Calculated properties

Formula & System & Theory & Remark & p-type SBH, E$_{F}$ − E$_{VBM}$(oxide) [eV] \\
\hline
TiN(001)/a-HfO$_{2}$/TiN(001) sandwich structure & interface number 1 & HSE06 & one small model of the interface; this method failed its lab check on electron barriers & 4.24 \\
metal–insulator–metal stack of a-Al$_{2}$O$_{3}$ between W(110) electrodes, with 6.2 more O atoms per nm² & interface number 1 & PBEsol & one small model of the interface; the same calculation in HSE06 failed its lab check on electron barriers & 2.94 \\
TiN(001)/a-ZrO$_{2}$/TiN(001) sandwich structure & interface number 2 & LAK & one small model of the interface; the same calculation in HSE06 failed its lab check on electron barriers & 3.51 \\